DFT results

Compound, Symmetry, Functional, Magnetic moment [μB per atom]
Cu2ScO4, #15, DFT-r2SCAN, 0.00